Calculated properties

Formula & Symmetry & Case & Functional & Density of states within about 0.4 eV of the Fermi energy [states/eV per atom] \\
\hline
Cu$_3$YSr$_2$O$_6$ & P4/mmm & - & r2SCAN & 0.175 \\
FeAl6 & Cmcm & Ni substituting for Fe, 1 in 4 & MS-B86bl & 0.376 \\